Computed values

According to DFT (PBEsol), (110) cleavage with Pd replacing Fe atoms at the fracture plane in iron (#229) (palladium sheet concentration 4.55/nm², equivalent to 1 in every 4 primitive planar cells, neutral supercell, split at an interlayer distance of 1.97 Å) (remark: not checked against measurements) has a change in the rigid work of separation per Pd atom (from the pure crystal's) of -1.04 eV, a peak traction (in rigid separation) of 35.2 GPa and a relative change in the peak traction (from the pure crystal's) of -12.9 %.